Simulation summary

compound, symmetry, case, functional, result
cubic FeCo7, Fm-3m, hydrogen at an interstitial site, r2SCAN, binding energy of one added H atom -0.30 eV; volume that one added H atom takes up 2.1 Å³; change of the cell's net moment with one H atom added -0.19 μB; net moment lost on adding one H atom 0.19 μB
orthorhombic Ba2PtSi3, Fmmm, hydrogen at an interstitial site, r2SCAN, binding energy of one added H atom 0.13 eV; volume that one added H atom takes up 1.2 Å³; change of the cell's net moment with one H atom added 0.00 μB